Computed values

| Crystal | System | Method | Remark | γ_surf (mean of both faces) [J/m^2] | Relative energy ΔE referenced to monoclinic P21/c bulk [meV per cation] | Absolute vacuum-level difference between the two surfaces [eV] |
|---|---|---|---|---|---|---|
| a free-standing (111) film of 5 cation layers cut from cubic (Fm-3m) HfO2 | in-plane lattice relaxed, with areas as cut, bare, held to its symmetry | r²SCAN+rVV10 | not checked against measurements; keeps its phase only while its symmetry is held | 1.20 | 532.0 | 0.00 |